DFT results

r²SCAN gives the Mg_Sc-V_O complex in bixbyite Sc2O3 (charge +1, on the Sc site with 6 O at 2.08 to 2.16 Å, atom: Sc with 5 O at 1.97 to 2.10 Å, 2.3 Å from the defect) a QTAIM atomic charge of Sc in the ground state of 2.03 e and a Δq_Bader(Sc) relative to the pristine bulk of -0.05 e.

rev-vdW-DF2 predicts that one substitutional antimony atom on the molybdenum sublattice 4.6 Å below the hexagonal MoSi2(10-11) surface terminated by silicon (remark: this method missed its lab check on pure metals) has an E_form(Sb_Mo) with respect to SbH3(g) − 3/2 H2(g) and solid Mo of 4.26 eV.

PBEsol on HSE06 geometries gives the Te_Si-F_i complex in diamond cubic Si (charge 0, spin 1/2, about C3v symmetry, nucleus: Si with 4 Si at 2.36 Å, 4.49 Å from the atom with the most spin, mean of 3 alike) (remark: the cell is far too small for this state; sensitive to the k-mesh; the isotropic part lacks core polarization) a Fermi-contact hyperfine coupling a for silicon-29 of -25.7 MHz and an anisotropic ²⁹Si hyperfine constant b (A∥ = a + 2b) of 0.01 MHz.

HSE06 ΔSCF on r2SCAN+rVV10 geometries gives a C atom (bonded to 3 C and Ru; one of 3 alike) of intact adsorbed (2,4-dimethylpentadienyl)(ethylcyclopentadienyl)ruthenium on amorphous SiO2 after drying, with 1.4 free OH/nm² and exposed, strained Si centers (adsorbate coverage of 0.69 per nm²) (remark: not checked against measurements; one small patch, and a learned potential made the glass; the surface is metastable, as it has a lower form) a core-level C 1s binding-energy shift (relative to C bonded to 3 C and Ru in gaseous Ru(EtCp)(dmpd), a mean over 3 such atoms) of 1.81 eV.